{"formula": "(111) L12 Pt3Y surface", "sg": "Pm-3m, No. 221", "xc": "DFT (r2SCAN)", "workfunction [eV]": 4.35}
{"formula": "(010) In3Cu2La3 surface", "sg": "Cmcm, No. 63", "xc": "DFT (r2SCAN)", "workfunction [eV]": 2.78}
{"formula": "(130) Sn6CuY2 surface", "sg": "Cmmm, No. 65", "xc": "DFT (r2SCAN)", "workfunction [eV]": 4.38}
{"formula": "(01-18) Co2Fe2Ge surface", "sg": "R-3m, No. 166", "xc": "DFT (r2SCAN)", "workfunction [eV]": 4.40}
{"formula": "(10-1) CaBa2Ge2N2 surface", "sg": "P2_1/m, No. 11", "xc": "DFT (r2SCAN)", "workfunction [eV]": 2.33}
{"formula": "(201) WSi surface", "sg": "P2_13, No. 198", "xc": "DFT (r2SCAN)", "workfunction [eV]": 4.58}
{"formula": "(110) Cu3Au-type Pt3V surface", "xc": "DFT (r2SCAN)", "workfunction [eV]": 4.76}
{"formula": "(10-3) Sc6CP2 surface", "sg": "P2_1/c, No. 14", "xc": "DFT (r2SCAN)", "workfunction [eV]": 3.34}
{"formula": "(010) Zn2IrSc3 surface", "sg": "Cmmm, No. 65", "xc": "DFT (r2SCAN)", "workfunction [eV]": 3.95}
{"formula": "GdPt3", "sg": "Pm-3m", "case": "(211) surface", "xc": "DFT (r2SCAN)", "workfunction [eV]": 4.12}
{"formula": "Zr2RhCu", "sg": "Fm-3m", "case": "(111) surface", "xc": "r2SCAN+rVV10", "workfunction [eV]": 3.43}
{"formula": "(101) CoMoB surface", "sg": "Pnma, No. 62", "case": "non-spin-polarized", "xc": "DFT (r2SCAN)", "workfunction [eV]": 4.82}
{"formula": "PtTh3Te2", "sg": "C2/m", "case": "(021) surface", "xc": "r2SCAN+rVV10", "workfunction [eV]": 3.24}
{"formula": "(011) Cd2Au3Ba surface", "sg": "Pnma, No. 62", "xc": "DFT (r2SCAN)", "workfunction [eV]": 3.00}
{"formula": "Hf2ZnC", "sg": "Cmcm", "case": "(010) surface", "xc": "DFT (r2SCAN)", "workfunction [eV]": 4.73}
{"formula": "(001) Hf3Se2 surface", "sg": "I4/mmm, No. 139", "xc": "r2SCAN+rVV10", "workfunction [eV]": 3.98}
{"formula": "(112) In3BiTe2 surface", "sg": "I4/mmm, No. 139", "xc": "r2SCAN+rVV10", "workfunction [eV]": 4.36}
{"formula": "ZrWMo", "sg": "Imma", "case": "(110) surface", "xc": "DFT (r2SCAN)", "workfunction [eV]": 3.83}
{"formula": "V5Ru2Os", "sg": "I4/mmm", "case": "(114) surface", "xc": "r2SCAN+rVV10", "workfunction [eV]": 4.87}
{"formula": "(112) Mg4BaSi3 surface", "sg": "P4/mmm, No. 123", "xc": "DFT (r2SCAN)", "workfunction [eV]": 3.62}
{"formula": "(10-1) monoclinic Nb6C5 surface", "xc": "DFT (r2SCAN)", "workfunction [eV]": 3.66}
{"formula": "(10-10) Ta2CaN3 surface", "sg": "P6_3/mcm, No. 193", "xc": "DFT (r2SCAN)", "workfunction [eV]": 2.88}
{"formula": "B11 TiAg", "sg": "P4/nmm", "case": "(001) surface", "xc": "DFT (r2SCAN)", "workfunction [eV]": 3.62}
{"formula": "(0001) V2NbC2 surface", "sg": "R-3m, No. 166", "xc": "DFT (r2SCAN)", "workfunction [eV]": 4.44}
{"formula": "(101) Pt2Ca2Ge surface", "sg": "C2/c, No. 15", "xc": "DFT (r2SCAN)", "workfunction [eV]": 3.28}
{"formula": "(01-12) Sc2CaTe3 surface", "sg": "P-3m1, No. 164", "xc": "r2SCAN+rVV10", "workfunction [eV]": 3.01}
{"formula": "(12-32) Ir3VHf2 surface", "sg": "R-3m, No. 166", "xc": "DFT (r2SCAN)", "workfunction [eV]": 4.04}
{"formula": "Fe2Co4GaSi", "sg": "R-3m", "case": "(01-15) surface", "xc": "DFT (r2SCAN)", "workfunction [eV]": 4.57}
{"formula": "LiAg6F12", "sg": "R-3", "case": "(12-32) surface", "xc": "DFT (r2SCAN)", "workfunction [eV]": 6.78}
{"formula": "(131) OsTi5 surface", "sg": "Cmmm, No. 65", "xc": "DFT (r2SCAN)", "workfunction [eV]": 4.30}
{"formula": "(100) TaHf4ScGe4 surface", "sg": "P4/m, No. 83", "xc": "DFT (r2SCAN)", "workfunction [eV]": 3.48}
{"formula": "(10-10) Sc3PbN2 surface", "sg": "P6_3/mmc, No. 194", "xc": "DFT (r2SCAN)", "workfunction [eV]": 3.03}